Q: What does r²SCAN+rVV10 give for CsAgMoS4(100) surface [P4/n, No. 85]?
A: The surface energy γ is 0.21 J/m².

Task: estimate the DFT (r2SCAN) result for the (310) surface of Ru4O9 [C2/c].
Answer: surface energy γ 1.32 J/m²

Task: estimate the DFT (r2SCAN) result for aluminium oxide(10-10) surface [P6_1, No. 169].
Answer: surface energy γ 1.56 J/m²
In experiments on Al2O3 (phase not stated), the mean surface energy is 0.905 J/m² (polycrystal).

Q: What does DFT (r2SCAN) give for K4CdAsP(211) surface [I4mm, No. 107] (remark: may be polar)?
A: The surface energy γ is 0.25 J/m².

Task: estimate the DFT (r2SCAN) result for ZnZrN2(011) surface [Pna2_1, No. 33] (remark: may be polar).
Answer: surface energy γ 1.72 J/m²

Q: What does DFT (r2SCAN) give for CoFe2GeTe2(0001) surface [R3m, No. 160]?
A: The surface energy γ is 0.06 J/m².

Q: What does DFT-PBEsol give for niobium mononitride(11-21) surface [P-62m, No. 189]?
A: The surface energy γ is 2.81 J/m².

Task: estimate the DFT (r2SCAN) result for the (01-1) surface of ZnAl2S4 [P1].
Answer: surface energy γ 0.15 J/m²

Q: What does r²SCAN+rVV10 give for nitrogen dioxide(010) surface [P-1, No. 2]?
A: The surface energy γ is 0.18 J/m².

Q: What does r²SCAN+rVV10 give for CsFeSe2(021) surface [C2/c, No. 15]?
A: The surface energy γ is 0.44 J/m².

Q: What does r²SCAN+rVV10 give for Na2Sn2Se3(20-1) surface [Cc, No. 9]?
A: The surface energy γ is 0.31 J/m².

Task: estimate the DFT (r2SCAN) result for Ca2RuTcO6(001) surface [P2_1/c, No. 14].
Answer: surface energy γ 1.53 J/m²

Q: What does DFT (r2SCAN) give for the (211) surface of BaCa3TiAs4 [P-43n] (remark: may be polar)?
A: The surface energy γ is 0.91 J/m².

Q: What does DFT (r2SCAN) give for rubidium fluoride(010) surface [Cmcm, No. 63] (remark: perhaps lowered by a distortion)?
A: The surface energy γ is 0.26 J/m².

Task: estimate the r²SCAN+rVV10 result for Cr2Mn3(112) surface [I4/mmm, No. 139].
Answer: surface energy γ 2.20 J/m²

Q: What does r²SCAN+rVV10 give for MoP2S2(10-19) surface [P6_3/mmc, No. 194] (remark: may be polar)?
A: The surface energy γ is 1.18 J/m².

Task: estimate the DFT-PBEsol result for V3Zn3C(211) surface [Fd-3m, No. 227].
Answer: surface energy γ 2.43 J/m²

Task: estimate the DFT (r2SCAN) result for Rb3Li(BF4)4(001) surface [Pm, No. 6].
Answer: surface energy γ 0.13 J/m²

Q: What does r²SCAN+rVV10 give for the (2-1-14) surface of SnReCl6 [P-31c] (remark: perhaps lowered by a distortion)?
A: The surface energy γ is 0.15 J/m².

Task: estimate the r²SCAN+rVV10 result for Heusler Co2MnSi(111) surface.
Answer: surface energy γ 3.14 J/m²

Q: What does DFT-PBEsol give for the (101) surface of Fe3Ni2 [C2/m]?
A: The surface energy γ is 2.69 J/m².

Task: estimate the r²SCAN+rVV10 result for the (20-1) surface of TaOI2Cl [C2/m].
Answer: surface energy γ 0.11 J/m²

Task: estimate the r²SCAN+U result for CsFeO2(110) surface [Ima2, No. 46].
Answer: surface energy γ 0.73 J/m²

Q: What does r²SCAN+rVV10 give for Tl4In2Se5(010) surface [P2_1/c, No. 14] (remark: perhaps lowered by a distortion)?
A: The surface energy γ is 0.32 J/m².